First-principles data

Crystal & Symmetry & Case & expt. & Theory & Electron affinity χ [eV] \\
\hline
trigonal Li$_2$ZnSi$_3$ & P3m1 & (11$\bar{2}$0) facet, 4.1 Å film & - & GGA-PBEsol & 3.49 \\
tetragonal hafnia (HfO$_2$) & P4$_2$/nmc & (100) facet, 3.5 Å film & HfO2 (phase not stated): electron affinity 2.5 eV & GGA-PBE & 1.93 \\
Te2Se & C2 & (100) surface, 18.0 Å film & - & LDA+SOC & 4.45 \\
tetragonal germanium (Ge) & P4$_3$2$_1$2 & (001) facet, 10.5 Å film, hydrogen-capped & - & HSE06@PBE & 3.63 \\